Calculated properties

Ba3Ga2O6 in I4/mmm, at 10 GPa by GGA-PBEsol => hole mass (harmonic mean over directions) 1.140 m_e